Simulation summary

r²SCAN predicts that an O atom (bonded to 4 Zn; 2.68 Å from the defect) at interstitial H (charge +1; as a hydroxyl; nearest metals Zn at 2.4 Å, Zn at 2.4 Å, Zn at 2.5 Å, Zn at 2.8 Å and Zn at 2.8 Å) in a-In-Zn-O (cation ratio In:Zn = 1:5) (remark: not checked against measurements; a learned potential made the glass; without the cell's charged background, about 0.2 eV higher per unit of positive charge; with the core hole its sign may differ) has an initial-state O 1s core-level shift (CLS) from the mean O binding energy in the defect-free film of -0.19 eV and an O 1s BE shift (initial state only, same atom, defective minus pristine) of -0.16 eV. r²SCAN predicts that an O atom (bonded to 1 Ga and 2 Zn; 3.94 Å from the defect) at an O vacancy holding one H (charge +1; as H on metal; the missing O was bonded to 1 Ga and 2 Zn; nearest metals Zn at 1.8 Å, Ga at 1.8 Å, Ga at 2.8 Å, Zn at 2.9 Å and Zn at 3.4 Å) in amorphous indium gallium zinc oxide with an atomic ratio of In:Ga:Zn = 1:3:6 (remark: not checked against measurements; a learned potential made the glass; without the cell's charged background, about 0.2 eV higher per unit of positive charge; with the core hole its sign may differ) has an initial-state O 1s core-level shift (CLS) from the mean O binding energy in the defect-free film of -0.07 eV and an O 1s BE shift (initial state only, same atom, defective minus pristine) of -0.05 eV. r²SCAN predicts that an O atom (bonded to 1 In and 3 Zn; 2.89 Å from the defect) at an O vacancy holding two H (charge 0; as two H on metals; the missing O was bonded to 4 Zn; nearest metals Zn at 1.7 Å, Zn at 2.0 Å, Zn at 2.5 Å, Zn at 3.1 Å and Zn at 3.4 Å) in a-In-Zn-O (cation ratio In:Zn = 1:3) (remark: not checked against measurements; a learned potential made the glass; includes a lasting rearrangement of the glass; with the core hole its sign may differ) has an initial-state O 1s core-level shift (CLS) from the mean O binding energy in the defect-free film of -0.19 eV and an O 1s BE shift (initial state only, same atom, defective minus pristine) of 0.09 eV. r²SCAN predicts that an O atom (of a hydroxyl; neighbours Ga at 1.93 Å (which has 4 O), Ga at 1.98 Å (5 O); H at 1.003 Å; 1.0 Å from the defect) at interstitial H (charge +1; as a hydroxyl; nearest metals Ga at 2.3 Å, Ga at 2.4 Å, Ga at 2.7 Å, Ga at 3.0 Å and Ga at 3.0 Å) in amorphous In-Ga-Zn oxide (In:Ga:Zn = 1:4:1) (remark: not checked against measurements; a learned potential made the glass; without the cell's charged background, about 0.2 eV higher per unit of positive charge; with the core hole its sign may differ) has an initial-state O 1s core-level shift (CLS) from the mean O binding energy in the defect-free film of 0.73 eV and an O 1s BE shift (initial state only, same atom, defective minus pristine) of 1.07 eV. r²SCAN gives an O atom (bonded to 1 In, 1 Ga and 1 Zn; 2.87 Å from the defect) at interstitial H (charge -1; as a hydroxyl; nearest metals Ga at 2.3 Å, Zn at 2.4 Å, In at 2.9 Å, Zn at 3.1 Å and In at 3.3 Å) in amorphous indium gallium zinc oxide with an atomic ratio of In:Ga:Zn = 2:1:2 (remark: not checked against measurements; a learned potential made the glass; the structure isn't a minimum in HSE06; metals trap two of the electrons, and in HSE06 such forms are almost never as stable as charge +1; includes a lasting rearrangement of the glass; without the cell's charged background, about 0.2 eV higher per unit of positive charge; with the core hole its sign may differ) an initial-state O 1s core-level shift (CLS) from the mean O binding energy in the defect-free film of -0.17 eV and an O 1s BE shift (initial state only, same atom, defective minus pristine) of 0.03 eV. r²SCAN predicts that an O atom (bonded to 2 In, 1 Ga and 1 Zn; 3.19 Å from the defect) at an O vacancy holding one H (charge +1; as H on metal; the missing O was bonded to 1 In and 2 Ga; nearest metals Ga at 1.9 Å, Ga at 2.2 Å, In at 2.8 Å, In at 3.4 Å and In at 3.5 Å) in amorphous In-Ga-Zn oxide (In:Ga:Zn = 3:1:1) (remark: not checked against measurements; a learned potential made the glass; without the cell's charged background, about 0.2 eV higher per unit of positive charge; with the core hole its sign may differ) has an initial-state O 1s core-level shift (CLS) from the mean O binding energy in the defect-free film of -0.32 eV and an O 1s BE shift (initial state only, same atom, defective minus pristine) of 0.00 eV. r²SCAN gives an O atom (bonded to 1 In and 2 Ga; 2.62 Å from the defect) at interstitial H (charge -1; as H on metal; nearest metals Ga at 1.6 Å, Zn at 1.8 Å, Ga at 3.1 Å, In at 3.2 Å and Ga at 3.3 Å) in amorphous indium gallium zinc oxide with an atomic ratio of In:Ga:Zn = 1:3:2 (remark: not checked against measurements; a learned potential made the glass; usually not the lowest form at this charge; without the cell's charged background, about 0.2 eV higher per unit of positive charge; with the core hole its sign may differ) an initial-state O 1s core-level shift (CLS) from the mean O binding energy in the defect-free film of -0.25 eV and an O 1s BE shift (initial state only, same atom, defective minus pristine) of 0.00 eV. r²SCAN gives an O atom (bonded to 2 Ga and 1 Zn; 3.63 Å from the defect) at interstitial H (charge -1; as a hydroxyl; nearest metals Ga at 2.5 Å, Ga at 2.8 Å, Ga at 2.8 Å, Ga at 2.8 Å and Zn at 3.2 Å) in a-Ga-Zn-O (cation ratio Ga:Zn = 5:1) (remark: not checked against measurements; a learned potential made the glass; metals trap two of the electrons; without the cell's charged background, about 0.2 eV higher per unit of positive charge; with the core hole its sign may differ) an initial-state O 1s core-level shift (CLS) from the mean O binding energy in the defect-free film of -0.21 eV and an O 1s BE shift (initial state only, same atom, defective minus pristine) of -0.10 eV.